First-principles data

## PbTi2Si2O(PO4)6 [R-3]
r²SCAN+U+rVV10 results
theoretical density: 3.07 g/cm3
E$_{hull}$ (compound itself excluded from the hull): 32 meV/atom

## SrLaCuO4 [I4mm]
DFT-r2SCAN results
magnetic moment per atom: 0.00 μB/atom

## Sc$_{3}$K$_{3}$Te$_{2}$Se$_{4}$ [No. 164]
DFT-r2SCAN results
electronic dielectric permittivity ε$_{el}$ (r2SCAN meta-GGA): 6.48

## Cs3TiS3 [Cmce]
DFT-r2SCAN results
magnetic moment per atom: 0.00 μB/atom

## Ag2PbTe3 [P-3m1]
r²SCAN+rVV10 results
volume per atom: 27.1 Å³/atom

## BaHfZrOs3PdAl2 [Pmmn]
DFT-PBEsol results
theoretical density: 10.86 g/cm3
E$_{hull}$ (compound itself excluded from the hull): 60 meV/atom
D(E$_{F}$): 0.33 per eV per atom

## RbAl7O2N6 [I-4m2]
G₀W₀@r²SCAN results
theoretical G0W0 band gap: 5.73 eV

## HfAgCsTe$_{3}$ [No. 11]
r²SCAN+rVV10 results
enthalpy of formation: -0.93 eV/atom